Simulation summary

Formula & Symmetry & System & Functional & Largest local magnetic moment (spin contribution) [μ_B] \\
\hline
barium nickel oxide Ba$_3$NiO$_4$ & R-3c, rhombohedral & - & r²SCAN & 1.373 \\
CsReCl6 & - & (11-20) film, about 14 Å thick (on the ordered crystal's own axes), with F for the outermost Cl & HSE06 & 1.378 \\